Within r²SCAN ΔSCF, an O atom (neighbours Zn at 2.05 Å (which has 4 O), Ga at 2.08 Å (4 O), In at 2.16 Å (6 O), In at 2.19 Å (6 O); 3.81 Å from the defect) at interstitial H (charge -1; as H on metal; nearest metals Ga at 1.8 Å, In at 2.1 Å, Zn at 2.6 Å, Zn at 2.7 Å and In at 3.0 Å) in amorphous multicomponent oxide with In, Ga and Zn cations in a mole ratio of 2:1:1 (remark: not checked against measurements; a learned potential made the glass; usually not the lowest form at this charge; without the cell's charged background, about 0.2 eV higher per unit of positive charge) is found to have an EB(O 1s) − ⟨EB(O 1s, defect-free film)⟩ of -0.26 eV.
a short-circuited Pt(001)/PbTiO3(001)/Pt(001) capacitor with a tetragonal P4mm film (25 cation planes thick, ending in TiO2, fcc Pt strained to fit the film, abrupt single-domain model) was studied in PBEsol on r²SCAN+rVV10 geometries (remark: the same calculation in r2SCAN+rVV10 missed its lab check; a band edge may be pinned at the Fermi level; includes any change in the interface's bonding), where its Φn(P away from electrode) − Φn(P toward electrode) equals 0.44 eV.
Within ωB97M-V//r²SCAN+rVV10, SiH2I2/β-Si3N4(0001) with 6.0 F nm⁻² and 6.0 NH nm⁻² (molecular adsorbate, areal density 0.67 nm⁻²) (remark: not checked against measurements) is found to have an energy of adsorption, negative when adsorption is favorable of -0.55 eV.
the transition state of the gas-phase ligand exchange Mo(CH2CHCH2)Cp(CO)2 + BH3 → MoHCp(CO)2 + BH2CH2CHCH2 (spin multiplicity 1, reaction step 1/2) was studied in ωB97X-D3(BJ), where its r_B–C (bond formed during the reaction) equals 1.82 angstrom and its Mayer bond order of the new B–C bond made by the reaction equals 0.63.
A surface Co atom (bonded to 9 Co, and to O and C of the adsorbate; 0.1 Å above the adsorbate-free surface's top heavy atom; one of 2 alike) beside reacted W(CO)6 (split into C5O5W (on Co) and CO (on Co)) on pristine Co(0001) (surface coverage 1.19 nm⁻²) was studied in r²SCAN ΔSCF on r²SCAN+rVV10 geometries (remark: its lab check passed, but had no case like this; other products may be lower; about the mean of a spin-split line), where its Co 2p3/2 relative binding energy (substrate line set to zero) equals -0.14 eV, its Co 2p3/2 core-level shift excluding final-state screening, relative to the same line of the substrate equals -0.15 eV and its ΔBE_final(Co 2p3/2) vs. substrate peak equals 0.01 eV.
CHC(ads) on Ru(10-15) (slab cell with a surface area of 1.35 nm²) was studied in rev-vdW-DF2 (remark: at best metastable in rev-vdW-DF2), where its surface work function at 10.3 adsorbates/nm² equals 3.60 eV and its average Bader charge per adsorbate at a coverage of 10.3 nm⁻² equals -0.59 e.
Within HSE06, Ni on Si's site in Si2N2O in Cmc21 (in its lowest form at each charge) (remark: the supercell may bias an open shell's anisotropy; not checked against measurements) is found to have a change in defect formation energy at -1.5% volumetric strain under hydrostatic deformation, charge state -1, Fermi level at the VBM of 119 meV, a change in defect formation energy at +1.5% volumetric strain under hydrostatic deformation, charge state -1, Fermi level at the VBM of -123 meV, a formation enthalpy change of the defect in charge state -1 with -2% equibiaxial strain in the (001) plane, Fermi energy at the valence-band edge of 279 meV, a formation enthalpy change of the defect in charge state -1 with +2% equibiaxial strain in the (001) plane, Fermi energy at the valence-band edge of -333 meV, a formation energy change ΔE_form at the VBM for defect charge -1 (uniaxial stress ∥ [100], -1% strain) of 81 meV and a formation energy change ΔE_form at the VBM for defect charge -1 (uniaxial stress ∥ [100], +1% strain) of -90 meV.
Within harmonic transition-state theory on rev-vdW-DF2, the reaction Ir(EtCp)* → Ir* + (EtCp)* on Si-terminated IrSi(011) (axes b < a < c) (remark: this method missed its lab check on barriers; DFT didn't follow the whole path) is found to have a base-10 logarithm of the forward reaction rate constant in s⁻¹ at 200 °C of -15.8, a base-10 logarithm of the forward reaction rate constant in s⁻¹ at 300 °C of -10.9, a base-10 logarithm of the forward reaction rate constant in s⁻¹ at 400 °C of -7.5 and a log10 kb (s⁻¹ per site, unit coverages) at 300 °C of 1.1.